DFT results

* monoclinic HfO2 (space group P21/c), Tc on Hf's site, charge -1, spin 1, about C1 symmetry, nucleus: O with 3 Hf at 2.12 to 2.23 Å and 1 Tc at 2.23 Å, 2.23 Å from the atom with the most spin: DD-PBE0 on HSE06 geometries ¹⁷O A_iso -6.57 MHz, anisotropic ¹⁷O hyperfine coupling constant b (A∥ = a + 2b) -1.92 MHz, ¹⁷O quadrupole coupling constant -1.36 MHz, N↑ − N↓ in the atom's Voronoi cell 0.028 electrons
* alpha-Al2O3, Be substitutional on Al (Be(Al)), charge +2, spin 3/2, about C3 symmetry, nucleus: O with 4 Al at 1.87 to 2.03 Å, 2.47 Å from the atom with the most spin, mean of 3 alike: PBEsol on HSE06 geometries ¹⁷O A_iso -4.21 MHz, anisotropic ¹⁷O hyperfine coupling constant b (A∥ = a + 2b) -9.15 MHz, ¹⁷O quadrupole coupling constant -1.27 MHz, N↑ − N↓ in the atom's Voronoi cell 0.169 electrons